{"formula": "La₂CuGe₂", "sg": "C2/m", "xc": "r2SCAN meta-GGA", "remark": "metallic, and in good metals electrons carry most of the heat", "bulk-to-shear modulus ratio": 1.60, "speed of sound (longitudinal) [km s⁻¹]": 4.39, "S-wave velocity VS [km s⁻¹]": 2.56, "average sound velocity [km s⁻¹]": 2.84, "θ_Debye [K]": 293, "minimum lattice thermal conductivity [W/m-K]": 0.64}
{"formula": "Nb₂Be₁₇", "sg": "R3̄m", "xc": "r2SCAN meta-GGA", "remark": "metallic, and in good metals electrons carry most of the heat", "bulk-to-shear modulus ratio": 0.89, "speed of sound (longitudinal) [km s⁻¹]": 10.3, "S-wave velocity VS [km s⁻¹]": 6.93, "average sound velocity [km s⁻¹]": 7.57, "θ_Debye [K]": 1090, "minimum lattice thermal conductivity [W/m-K]": 3.1}
{"formula": "Na₂PdH₄", "sg": "I4/mmm", "xc": "r2SCAN meta-GGA", "bulk-to-shear modulus ratio": 1.88, "speed of sound (longitudinal) [km s⁻¹]": 3.77, "S-wave velocity VS [km s⁻¹]": 2.10, "average sound velocity [km s⁻¹]": 2.34, "θ_Debye [K]": 297, "minimum lattice thermal conductivity [W/m-K]": 0.81}
{"formula": "Fe4Ir", "sg": "I4/m", "xc": "r2SCAN meta-GGA", "remark": "metallic, and in good metals electrons carry most of the heat", "bulk-to-shear modulus ratio": 2.35, "speed of sound (longitudinal) [km s⁻¹]": 5.40, "S-wave velocity VS [km s⁻¹]": 2.81, "average sound velocity [km s⁻¹]": 3.15, "θ_Debye [K]": 404, "minimum lattice thermal conductivity [W/m-K]": 1.1}
{"formula": "NiTi₂O₂(PO₄)₂", "sg": "P2₁/c", "xc": "r2SCAN+U", "bulk-to-shear modulus ratio": 1.76, "speed of sound (longitudinal) [km s⁻¹]": 7.42, "S-wave velocity VS [km s⁻¹]": 4.21, "average sound velocity [km s⁻¹]": 4.69, "θ_Debye [K]": 618, "minimum lattice thermal conductivity [W/m-K]": 1.7}
{"formula": "Mg2Rh3As", "sg": "R-3m", "xc": "r2SCAN meta-GGA", "remark": "metallic, and in good metals electrons carry most of the heat", "bulk-to-shear modulus ratio": 2.38, "speed of sound (longitudinal) [km s⁻¹]": 5.61, "S-wave velocity VS [km s⁻¹]": 2.91, "average sound velocity [km s⁻¹]": 3.26, "θ_Debye [K]": 386, "minimum lattice thermal conductivity [W/m-K]": 1.0}
{"formula": "Mn₅Ga₆", "sg": "C2/m", "xc": "r2SCAN meta-GGA", "remark": "metallic, and in good metals electrons carry most of the heat", "bulk-to-shear modulus ratio": 1.72, "speed of sound (longitudinal) [km s⁻¹]": 4.58, "S-wave velocity VS [km s⁻¹]": 2.62, "average sound velocity [km s⁻¹]": 2.91, "θ_Debye [K]": 351, "minimum lattice thermal conductivity [W/m-K]": 0.90}
{"formula": "Ca₃P₂", "sg": "Ia3̄", "xc": "r2SCAN+rVV10", "bulk-to-shear modulus ratio": 2.30, "speed of sound (longitudinal) [km s⁻¹]": 5.82, "S-wave velocity VS [km s⁻¹]": 3.05, "average sound velocity [km s⁻¹]": 3.42, "θ_Debye [K]": 328, "minimum lattice thermal conductivity [W/m-K]": 0.69}